Simulation summary

| Formula | Symmetry | Case | Functional | Result |
|---|---|---|---|---|
| SnPb₄S₃Se₂ | I4/mmm | under 1 GPa | DFT-LDA | mean atomic volume 24.9 Å3/atom |
| NaSbTe₂ | R3m | - | PET-OMat-S (machine-learned potential) | frequency of the lowest Γ-point optical mode (negative values denote imaginary frequencies) 69.80 cm⁻¹ |
| SrPO₃ | I4/mmm | - | r2SCAN meta-GGA | CBM effective mass 0.33 mₑ |
| bismuth(III) fluoride | P6₃/mmc | under 5 GPa | r2SCANh | calculated E_g 6.83 eV |
| Zn₂IrMgO₆ | R3 | under 10 GPa | r2SCAN meta-GGA | (V − V_0)/V_0 -5.046 % |
| Ta2NbW8 | C2/m | at 6 GPa | r2SCAN meta-GGA | longest W–neighbour distance in the first coordination sphere 2.776 angstrom; (V − V_0)/V_0 -2.002 % |
| PtZn2Ge | P63/mmc | +3% biaxial strain in the (0001) plane, other dimensions held | DFT-LDA | N(E) within ~0.2 eV of E_F 0.194 states/eV per atom |
| NbHf₂VO₈ | Cmm2 | - | r2SCAN meta-GGA | largest local magnetic moment (spin contribution) 1.813 Bohr magnetons |
| BeCd₅S₅Se | Cm | - | PET-OMat-S+D3(BJ) (machine-learned potential) | VRH shear modulus G 18.49 GPa; VRH Young's modulus 50.29 GPa; ν (Hill average) 0.360; polycrystalline P-wave velocity 4.212 km/s; S-wave velocity of the polycrystalline material 1.969 km/s; Debye temperature derived from elastic moduli 230.4 K |
| Zr₄NiN₅ | I4/m | - | DFT-LDA | magnetic moment per atom 0.12 μB per atom |
| NiPt₂Fe | P4/mmm | under uniaxial strain of +1% in the [100] direction, other dimensions fixed | GGA-PBEsol | ⟨d_NN⟩ 2.632 angstrom; shortest bond length from Fe to its first coordination sphere 2.632 angstrom; longest Fe–neighbour distance in the first coordination sphere 2.708 angstrom |
| W₃NbC₄ | Fmm2 | - | PET-OMat-S (machine-learned potential) | E_f -0.20 eV atom⁻¹ |